Calculated properties

Within r²SCAN, the (110) facet of Ga2SiTe in I-42d (remark: on (110), nearest to Ga and Si) is found to have a dissociative adsorption barrier of gas-phase H2 (r2SCAN) of 0.666 eV and a r2SCAN transition-state energy for H2 dissociation of 0.67 eV.
Within r²SCAN, the (101) facet of ZrMnSi2 in Immm (remark: on (101), with the saddle 0.24 eV below the gas) is found to have a dissociative adsorption barrier of gas-phase H2 (r2SCAN) of 0 eV.
Within r²SCAN, the (213) facet of Nb5GaSi2 in I4/mcm (remark: on (213)) is found to have a dissociative adsorption barrier of gas-phase H2 (r2SCAN) of 0 eV.
Within r²SCAN, the (100) facet of ScMgGa2 in P4/mmm (remark: on the MgGa side of (100), nearest to Ga) is found to have a dissociative adsorption barrier of gas-phase H2 (r2SCAN) of 0.532 eV and a r2SCAN transition-state energy for H2 dissociation of 0.53 eV.
Within r²SCAN, the (010) surface of ErCoGe2 in Cmcm (remark: on (010), next to Er and Ge) is found to have a dissociative adsorption barrier of gas-phase H2 (r2SCAN) of 0.25 eV, a dissociation barrier of adsorbed H2 (r2SCAN) of 0.41 eV, a r2SCAN transition-state energy for H2 dissociation of 0.25 eV and a r²SCAN co-adsorption energy of adjacent H2 fragments of -0.28 eV.
Within r²SCAN, the (0001) facet of HfAl4C4 in P-3m1 (remark: on the second side of (0001), next to Al and C) is found to have a dissociative adsorption barrier of gas-phase H2 (r2SCAN) of 0.806 eV, a r²SCAN co-adsorption energy of adjacent H2 fragments of 0.31 eV and a r2SCAN transition-state energy for H2 dissociation of 0.81 eV.
The (130) facet of Hf3ZnN in Cmcm was studied in r²SCAN (remark: on (130), with the saddle 0.31 eV below the gas), where its dissociative adsorption barrier of gas-phase H2 (r2SCAN) equals 0 eV.
The (331) facet of Ca2Ga3 in Fdd2 was studied in r²SCAN (remark: on the second side of (331), with the saddle 0.01 eV below the gas), where its dissociative adsorption barrier of gas-phase H2 (r2SCAN) equals 0 eV.
The (110) surface of Ni4Ga3Si in Im-3m was studied in r²SCAN (remark: on the NiGa side of (110), next to Ni), where its dissociative adsorption barrier of gas-phase H2 (r2SCAN) equals 0.392 eV, its r2SCAN transition-state energy for H2 dissociation equals 0.39 eV and its r²SCAN co-adsorption energy of adjacent H2 fragments equals -0.08 eV.
The (001) facet of ordered V5Ge1.5Si1.5 in Fmm2 was studied in r²SCAN (remark: on the first side of (001)), where its dissociative adsorption barrier of gas-phase H2 (r2SCAN) equals 0 eV.
The (130) surface of Sc6SbS4 in Cmcm was studied in the study of a molecule's splitting in DFT (r2SCAN, on a path from the gas that only a learned potential relaxed) (remark: on (130)), where its dissociative adsorption barrier of gas-phase H2 (r2SCAN) equals 0 eV.
The (001) facet of BiZr4Te3 in Pmmn was studied in r²SCAN (remark: on (001), next to Bi and Zr), where its dissociative adsorption barrier of gas-phase H2 (r2SCAN) equals 1.66 eV and its r2SCAN transition-state energy for H2 dissociation equals 1.66 eV.
Within r²SCAN, the (114) facet of Pt2AuH2 in I4/mmm (remark: on (114), with the saddle 0.43 eV below the gas) is found to have a dissociative adsorption barrier of gas-phase H2 (r2SCAN) of 0 eV.
The (210) surface of zinc-blende CdTe in F-43m was studied in r²SCAN (remark: on (210), next to Cd and Te), where its dissociative adsorption barrier of gas-phase H2 (r2SCAN) equals 0.508 eV, its dissociation barrier of adsorbed H2 (r2SCAN) equals 0.57 eV, its r2SCAN transition-state energy for H2 dissociation equals 0.51 eV and its r²SCAN co-adsorption energy of adjacent H2 fragments equals 0.03 eV.
The (001) facet of Cu2HgGeTeSe3 in Cm was studied in r²SCAN (remark: on the first side of (001), next to Cu and Se), where its dissociative adsorption barrier of gas-phase H2 (r2SCAN) equals 1.574 eV, its r²SCAN co-adsorption energy of adjacent H2 fragments equals 1.51 eV and its r2SCAN transition-state energy for H2 dissociation equals 1.57 eV.
The (120) facet of ordered Mg0.2Hg0.8Te in I-4 was studied in r²SCAN (remark: on (120), next to Hg and Te), where its dissociative adsorption barrier of gas-phase H2 (r2SCAN) equals 1.366 eV, its dissociation barrier of adsorbed H2 (r2SCAN) equals 1.44 eV, its r2SCAN transition-state energy for H2 dissociation equals 1.37 eV and its r²SCAN co-adsorption energy of adjacent H2 fragments equals 0.89 eV.
Within r²SCAN, the (001) facet of Ti3Mn2Hg in P4/mmm (remark: on the Ti side of (001), nearest to Ti) is found to have a dissociative adsorption barrier of gas-phase H2 (r2SCAN) of 0 eV.
Within r²SCAN, the (010) facet of Zr2AlGe in P21/m (remark: on (010), with the saddle 0.35 eV below the gas) is found to have a dissociative adsorption barrier of gas-phase H2 (r2SCAN) of 0 eV.
Within r²SCAN, the (001) facet of CuIn3Sb2Te2 in P-4m2 (remark: on (001), nearest to Cu and Te) is found to have a dissociative adsorption barrier of gas-phase H2 (r2SCAN) of 1.805 eV, a r²SCAN co-adsorption energy of adjacent H2 fragments of 1.74 eV and a r2SCAN transition-state energy for H2 dissociation of 1.81 eV.
The (0001) facet of TiAl4C4 in P-3m1 was studied in r²SCAN (remark: on the first side of (0001), next to Al and C), where its dissociative adsorption barrier of gas-phase H2 (r2SCAN) equals 0.825 eV, its r²SCAN co-adsorption energy of adjacent H2 fragments equals 0.37 eV and its r2SCAN transition-state energy for H2 dissociation equals 0.82 eV.
The (101) facet of ScIrGe in Pnma was studied in r²SCAN (remark: on (101), with the saddle 0.14 eV below the gas), where its dissociative adsorption barrier of gas-phase H2 (r2SCAN) equals 0 eV.
Within r²SCAN, the (0001) facet of Bi3SbTe2 in P-3m1 (remark: on (0001), nearest to Sb) is found to have a dissociative adsorption barrier of gas-phase H2 (r2SCAN) of 1.79 eV, a r2SCAN transition-state energy for H2 dissociation of 1.79 eV and a r²SCAN co-adsorption energy of adjacent H2 fragments of 1.42 eV.
The (010) facet of ordered Mg0.75Zn0.25Se in Pmn21 was studied in r²SCAN (remark: on (010), next to Mg and Se), where its dissociative adsorption barrier of gas-phase H2 (r2SCAN) equals 1.154 eV, its dissociation barrier of adsorbed H2 (r2SCAN) equals 1.30 eV, its r2SCAN transition-state energy for H2 dissociation equals 1.15 eV and its r²SCAN co-adsorption energy of adjacent H2 fragments equals 1.13 eV.
Within the study of a molecule's splitting in DFT (r2SCAN, on a path from the gas that only a learned potential relaxed), the (201) facet of Mg2Pd5Tl in Pbam (remark: on (201)) is found to have a dissociative adsorption barrier of gas-phase H2 (r2SCAN) of 0 eV.